{"formula": "the reaction Sc(N(CH3)2)2* → Sc(CH3NCH2)(N(CH3)2)* + H* on Al/Sc-terminated Al3Sc(111)", "xc": "RPBE//rev-vdW-DF2", "remark": "this method puts whole depositions too far uphill", "reaction energy E_rxn, non-interacting separate adsorbates [eV]": 0.16}